Computed values

formula; space group; system; theory; remark; result
gas-phase ion-pair formation e⁻ + tBuSH → CH3C(CH2)(CH3)SH⁺ (rearranged) + H⁻ + e⁻; -; parent molecule: tert-butanethiol; r2SCAN-D4//ωB97X-D3(BJ); not checked against measurements; thermochemical threshold at 0 K 9.61 eV
β-Si₃N₄(0001) surface with 6.0 NH₂/nm² and 6.0 NH/nm²; -; reaction N-H* + HfI4 → N-HfI3* + HI (first ligand exchange), surface cell area 1.50 nm²; transition-state theory on rev-vdW-DF2//r2SCAN+rVV10; "r2SCAN+rVV10 missed its lab check on barriers; a lower path may exist; the products lie above the transition state"; "common logarithm of the barrier-crossing frequency per free site, in s⁻¹, from the gas at 1 Torr and 200 °C 3.6; common logarithm of the barrier-crossing frequency per free site, in s⁻¹, from the gas at 1 Torr and 300 °C 2.7; common logarithm of the barrier-crossing frequency per free site, in s⁻¹, from the gas at 1 Torr and 400 °C 2.1"
interstitial N at the Σ3 (112)[1-10] symmetric tilt grain boundary in CsCl-type NiAl; -; 4.98 solute atoms per nm²; PBEsol + Landauer transport; the same calculation in r2SCAN missed its lab check on pure metals' clean boundaries; "excess specific resistance relative to the clean boundary 0.645 fΩ m²; specific resistance 0.925 fΩ m²; mean electron reflection probability 49.3 %; Landauer conductance per unit area 0.5326 ×10¹⁵ S/m²"
zinc-blende GeSi; F-43m; W on Ge's site; r2SCAN with HSE06 band edges; a further charge may be stable; maximum stable charge state, q_max 0.00 e
amorphous In2O3; -; "In atom (with a share of the trapped electrons; neighbours O at 2.13, 2.19, 2.28 and 2.61 Å; nearest metal In at 3.04 Å; 1.51 Å from the defect) at an O vacancy (charge 0; the missing O was bonded to 3 In; nearest metals In at 1.5 Å, In at 1.8 Å, In at 3.0 Å, In at 3.6 Å and In at 3.7 Å)"; HSE06 on r2SCAN geometries; "such values missed their lab check, which had only other elements; a learned potential made the glass"; "¹¹⁵In NQCC (C_Q) -250 MHz; asymmetry parameter of the nuclear quadrupole interaction 0.42"
Sr_Hf–V_O complex at the 180° (010) domain wall in orthorhombic Pca2_1 HfO₂; -; for a complex in the 0 charge state at (0, 0, 0) and (0.25, -0.25, -0.25) of the nonpolar parent cell, one per 53 Å² of wall, 3-fold oxygen site, tetragonal distortion unreversed, polar layers in registry; HSE06 on r2SCAN+rVV10 geometries; "not checked against measurements; the defect's form is only metastable; the defect changes its form as the wall passes"; abs(ΔE) between the two domains 0.307 eV
Ta(NH)F₄* decomposition to TaF₄* and NH* over the N-terminated (10-11) facet of epsilon-TaN; -; -; r2SCAN+rVV10//rev-vdW-DF2; this method puts whole depositions too far uphill; reaction energy for separately adsorbed reactants and products -0.41 eV
tetragonal PbTiO3; P4mm; C on Ti's site; DD-RSH-CAM; -; "(+2/0) defect level above the top of the valence band 0.37 eV; (+2/0) defect level below the bottom of the conduction band 3.51 eV; (0/-2) defect level above the top of the valence band 3.48 eV; (0/-2) defect level below the bottom of the conduction band 0.40 eV"